* bare (0001) surface of α-Al$_{2}$O$_{3}$, ordered monolayer of the alcohol C8H18O (R-OH → RO* + H*, R = octyl, H* on a surface anion), surface density 5.11 molecules per nm², 1 in each cell: optB88-vdW on rev-vdW-DF2 geometries (remark: not checked against measurements) monolayer formation energy per molecule from the uncoated substrate and the vapor (negative values favorable) -2.61 eV
* adsorbate-free Mo(110) surface, ordered monolayer of the phosphonic acid C12H24F3O3P (R-PO(OH)2 → RPO3H* + ½ H2, R = 12,12,12-trifluorododecyl), surface density 4.77 molecules per nm², 1 in each cell: optB88-vdW on rev-vdW-DF2 geometries (remark: not checked against measurements) monolayer formation energy per molecule from the uncoated substrate and the vapor (negative values favorable) -4.35 eV